Task: estimate the r²SCAN result for cleavage through a sheet of Zr on Cu sites in the (100) plane of Cu [Fm-3m] (3.92 Zr per nm² or 1 per 4 primitive cells of the plane, neutral cell, cut between atomic planes 1.79 Å apart, with Zr on the relaxed surface after cleaving).
Answer: Zr Bader charge 1.41 e, d_min(Zr-Cu) 2.593 Å and signed perpendicular distance Δz of Zr above the outermost atom of the host 0.43 Å

Task: estimate the r²SCAN result for Zr on Ti's site in amorphous Ti38B25N37 (mean over sites) (remark: a learned potential made the glass).
Answer: q_Bader(Zr) 1.90 e, V_Bader(Zr) 12.1 Å³, on-site magnetic moment of Zr 0 μB and NN distance around Zr 2.11 Å

Q: What does r2SCAN on r2SCAN+rVV10 geometries give for a Zr atom (in C9H24N3Zr; bonded to 3 N, and to 3 O of the surface) of the adsorbed product of the step O-H* + Zr(NEtMe)4 → O-Zr(NEtMe)3* + HNEtMe on surface-hydroxylated m-ZrO2(001) (7.5 OH_br/nm²) (surface coverage 0.93 nm⁻²) (remark: the product may have lower forms)?
A: The atoms-in-molecules (AIM) charge on Zr in the ground state is 2.50 e, the QTAIM charge of Zr in the presence of the core hole, including the hole's charge is 2.45 e and the Bader electrons gained by the adsorbate upon core-hole creation (overestimates the charge transfer) is 0.31.

Q: What does r2SCAN on r2SCAN+rVV10 geometries give for a Zr atom (bonded to 4 N, and to 2 Ge of the surface) of intact adsorbed Zr(NMe2)4 on unpassivated germanium (100) in the p(2×2) tilted-dimer structure (surface coverage 0.78 nm⁻²) (remark: less sure, as electrons probably drifted into a level that the hole pulls down)?
A: The QTAIM charge of Zr in the presence of the core hole, including the hole's charge is 2.03 e and the Bader electrons gained by the adsorbate upon core-hole creation (overestimates the charge transfer) is 0.64.

Task: estimate the r²SCAN result for a Zr atom (bonded to 7 O at 2.12 to 2.57 Å; 2.0 Å from the defect's centre; 5.2 Å into the orthorhombic Hf0.5Zr0.5O2 from the electrode's outer plane that the polarization points towards) at an O vacancy (3.9 Å into the orthorhombic Hf0.5Zr0.5O2 from the electrode's outer plane that the polarization points towards) in a stack of TiN(111)/o-Hf0.5Zr0.5O2/TiN(111) capacitor with 5.6 excess O atoms/nm² (remark: one small model of the interface; the oxide has a head-to-head domain wall).
Answer: zirconium net charge from Bader partitioning of the ground-state density 2.21 e

Task: estimate the r²SCAN result for vacancy-assisted zirconium migration in rhodium aluminide [Pm-3m, cubic] (substitutional on the Al site, paired with V_Al).
Answer: zirconium Bader net charge in the minimum-energy state 1.69 e, local magnetic moment on Zr in the most stable configuration 0 μB, defect relaxation volume in the ground state 3.4 Å³, closest Zr-Rh contact in the lowest-energy structure 2.63 Å and closest Zr-Al contact in the lowest-energy structure 3.00 Å

Task: estimate the r²SCAN result for Zr interstitial in a-Si3N4 (charge state +1, averaged over the lowest-energy site in each cell) (remark: a learned potential made the glass; the guest binds to a flaw of the glass in some cells; an electronic state is unsure).
Answer: q_Bader(Zr) 1.91 e and net spin moment 1 μB